Computed values

Calculations on NiRbF<sub>4</sub> (space group No. 2) with PBE yield an E<sub>f</sub> of -2.01 eV atom⁻¹.
Calculations on Cs3KO (space group P63/mmc) with r2SCAN yield an E<sub>f</sub> of -0.69 eV atom⁻¹.
Calculations on Pb<sub>2</sub>BaF<sub>6</sub> (space group No. 150) with PBE0 yield an E<sub>f</sub> of -2.93 eV atom⁻¹.
With r2SCAN, we obtain for RhMnTe (space group No. 216) an E<sub>f</sub> of -0.45 eV atom⁻¹.
Calculations on YNaTe<sub>2</sub> (space group No. 166) with PBE yield an E<sub>f</sub> of -1.34 eV atom⁻¹.
With PBE, we obtain for Ir<sub>5</sub>VBaP<sub>2</sub> (space group No. 123) an E<sub>f</sub> of -0.61 eV atom⁻¹.
Calculations on Cm3O3(BO3) (space group C2/m) with r²SCAN+rVV10 yield an E<sub>f</sub> of -3.39 eV atom⁻¹.
Calculations on Sr3Ga2As4 (space group C2/c) with HSEsol yield an E<sub>f</sub> of -1.01 eV atom⁻¹.
With r²SCAN+U, we obtain for Fe<sub>2</sub>AgNaO<sub>4</sub> (space group No. 194) an E<sub>f</sub> of -1.48 eV atom⁻¹.
Calculations on WMn<sub>5</sub>Te<sub>8</sub> (space group No. 5) with r²SCAN+rVV10 yield an E<sub>f</sub> of -0.18 eV atom⁻¹.
With r²SCAN+U, we obtain for FeMnP<sub>2</sub>O<sub>7</sub> (space group No. 1) an E<sub>f</sub> of -2.34 eV atom⁻¹.
Calculations on Fe<sub>2</sub>RaS<sub>4</sub> (space group No. 97) with r2SCAN yield an E<sub>f</sub> of -1.15 eV atom⁻¹.
Calculations on Co<sub>2</sub>CaSrO<sub>5</sub> (space group No. 47) with r2SCAN yield an E<sub>f</sub> of -2.10 eV atom⁻¹.
With r2SCAN, we obtain for Cu<sub>2</sub>AgNaSe<sub>2</sub> (space group No. 129) an E<sub>f</sub> of -0.41 eV atom⁻¹.
Calculations on NbPtSe<sub>2</sub> (space group No. 194) with r2SCAN yield an E<sub>f</sub> of -0.54 eV atom⁻¹.
Calculations on MnBiBa<sub>3</sub>F<sub>5</sub> (space group No. 129) with r²SCAN+U yield an E<sub>f</sub> of -3.29 eV atom⁻¹.
Calculations on Ta3PdSe (space group P4/nmm) with PBE yield an E<sub>f</sub> of -0.41 eV atom⁻¹.
Calculations on AlLi<sub>5</sub>S<sub>4</sub> (space group No. 11) with PBE yield an E<sub>f</sub> of -1.32 eV atom⁻¹.
Calculations on TaNaRb<sub>2</sub>S<sub>4</sub> (space group No. 5) with r²SCAN+rVV10 yield an E<sub>f</sub> of -1.38 eV atom⁻¹.
With r2SCAN, we obtain for TcAcO<sub>3</sub> (space group No. 167) an E<sub>f</sub> of -2.54 eV atom⁻¹.
Calculations on MgMn3CoNi3 (space group R-3m) with r2SCAN yield an E<sub>f</sub> of -0.22 eV atom⁻¹.
Calculations on CuCsCl<sub>2</sub> (space group No. 1) with r²SCAN+rVV10 yield an E<sub>f</sub> of -1.46 eV atom⁻¹.
Calculations on AlYCl<sub>6</sub> (space group No. 9) with r²SCAN+rVV10 yield an E<sub>f</sub> of -2.20 eV atom⁻¹.
Calculations on HfCdTeO<sub>6</sub> (space group No. 163) with r²SCANh yield an E<sub>f</sub> of -2.00 eV atom⁻¹.
Calculations on Nb<sub>2</sub>B<sub>2</sub>H (space group No. 59) (no spin) with r2SCAN yield an E<sub>f</sub> of -0.64 eV atom⁻¹.
With r2SCAN, we obtain for GaCoY (space group No. 189) an E<sub>f</sub> of -0.36 eV atom⁻¹.
With r2SCAN, we obtain for YCa<sub>2</sub>N<sub>2</sub> (space group No. 194) an E<sub>f</sub> of -1.30 eV atom⁻¹.
Calculations on CuBaNa (space group No. 164) with r2SCAN yield an E<sub>f</sub> of 0.00 eV atom⁻¹.
With r2SCAN, we obtain for In4AsP3 (space group I-42m) an E<sub>f</sub> of -0.38 eV atom⁻¹.
With r2SCAN, we obtain for Mg(BF4)I (space group P42/mbc) an E<sub>f</sub> of -2.81 eV atom⁻¹.
With r²SCAN+rVV10, we obtain for Ag2TeCl6 (space group P-31m) an E<sub>f</sub> of -0.72 eV atom⁻¹.
With r²SCAN+U, we obtain for CdMnV2O6 (space group Amm2) an E<sub>f</sub> of -2.17 eV atom⁻¹.